DFT results

Q: What does r2SCAN, with faces that a learned potential relaxed and DFT didn't give for Eu<sub>2</sub>SF<sub>2</sub> [P-3m1, #164]?
A: The E<sub>f</sub> (5 nm NP, from slabs relaxed by MLIP, not DFT) is -3.331 eV/atom.

Q: What does r2SCAN, with faces that a learned potential relaxed and DFT didn't give for Rh<sub>5</sub>MnSc<sub>2</sub>B<sub>2</sub> [P4/mbm, #127]?
A: The E<sub>f</sub> (5 nm NP, from slabs relaxed by MLIP, not DFT) is -0.596 eV/atom.